First-principles data

r2SCAN+rVV10 predicts that the reaction Sn* + F* + HI(g) → SnI* + HF(g) at a top Sn atom (originally bonded to 5 O and 1 F) on fluorinated (110) face of rutile-phase SnO2 carrying 9.3 fluorine atoms per square nanometer (1.29 nm² cell) (remark: not checked against measurements; sensitive to the slab's thickness) has a reaction energy of the ligand's uptake of -0.44 eV.

rev-vdW-DF2//r2SCAN+rVV10 predicts that the reaction Hf* + F* + CH3OH(g) → Hf(OCH3)* + HF(g) at the added Hf atom (originally bonded to 6 F) on HfF4(100) slab with one more HfF4 unit (1.52 nm² cell) (remark: not checked against measurements) has a reaction energy of the ligand's uptake of 0.17 eV.

rev-vdW-DF2//r2SCAN+rVV10 predicts that the reaction Al* + F* + HCOOH(g) → Al(HCOO)* + HF(g) at a top Al atom (originally bonded to 5 F) on α-AlF3(11-20) (1.39 nm² cell) (remark: not checked against measurements) has a reaction energy of the ligand's uptake of -0.77 eV.

r2SCAN+rVV10 gives the reaction Hf(NH3)* + NH3(g) → Hf(NH3)2* at a top Hf atom (originally bonded to 6 F) on amorphous-state HfOF2 (1.39 nm² cell) (remark: not checked against measurements; a state may be metastable; one site of one small amorphous model) a reaction energy of the ligand's uptake of -1.49 eV.

r2SCAN+rVV10 predicts that the reaction Ga(dmae)2* + Hdmae(g) → Ga(dmae)3* + H* (on O) (dmae = 2-dimethylaminoethoxide) at a top Ga atom (originally bonded to 3 O) on clean β-Ga2O3(010) (1.37 nm² cell) (remark: not checked against measurements; a state may be metastable; crowded by its periodic images; the surface is metastable, as it has a lower form) has a reaction energy of the ligand's uptake of -1.48 eV.

RPBE//r2SCAN+rVV10 predicts that the reaction Cu* + Cl* + CH4(g) → Cu(CH3)* + HCl(g) at a top Cu atom (originally bonded to 3 Cl) on CuCl(110) facet (1.60 nm² cell) (remark: not checked against measurements; the whole slab distorted, so it may not be the real surface) has a reaction energy of the ligand's uptake of 1.76 eV.

HSE06-D3(BJ)//r2SCAN+rVV10 gives the reaction ZrH3* + F* + SiH4(g) → ZrH4* + SiH3F(g) at a top Zr atom (originally bonded to 6 F) on amorphous-state ZrF4 (1.39 nm² cell) (remark: not checked against measurements; one site of one small amorphous model) a reaction energy of the ligand's uptake of 0.93 eV.

HSE06-D3(BJ)//r2SCAN+rVV10 predicts that the reaction La(NH2)* + F* + NH3(g) → La(NH2)2* + HF(g) at a top La atom (originally bonded to 9 F) on LaF3(0001) (1.33 nm² cell) (remark: not checked against measurements; a state may be metastable) has a reaction energy of the ligand's uptake of 1.56 eV.

HSE06-D3(BJ)//r2SCAN+rVV10 predicts that the reaction Li* + F* + NH3(g) → Li(NH2)* + HF(g) at a top Li atom (originally bonded to 5 F) on LiF(100) facet (1.18 nm² cell) (remark: not checked against measurements) has a reaction energy of the ligand's uptake of 2.17 eV.

r2SCAN+rVV10 predicts that the reaction Ga(NMe2)* + F* + Ga(NMe2)3(g) → Ga(NMe2)2* + GaF(NMe2)2(g) at the added Ga atom (originally bonded to 6 F) on GaF3(01-12) slab with one more GaF3 unit (2.01 nm² cell) (remark: not checked against measurements; a state may be metastable) has a reaction energy of the ligand's uptake of -1.00 eV.

ωB97M-V//r2SCAN+rVV10 predicts that the reaction Si* + Htfac(g) → Si(tfac)* + H* (on O) (tfac = trifluoroacetylacetonate) at a top Si atom (originally bonded to 4 O) on amorphous SiO2 with 1.4 free OH per nm² (1.45 nm² cell) (remark: not checked against measurements; one patch of a glass that a learned potential made; the site is in a strained three-membered ring; the surface is metastable, as it has a lower form) has a reaction energy of the ligand's uptake of -1.70 eV.

r2SCAN+rVV10 predicts that the reaction Mn(NH2)* + Cl* + NH3(g) → Mn(NH2)2* + HCl(g) at a top Mn atom (originally bonded to 5 Cl) on MnCl2(10-14) (1.58 nm² cell) (remark: not checked against measurements) has a reaction energy of the ligand's uptake of 1.06 eV.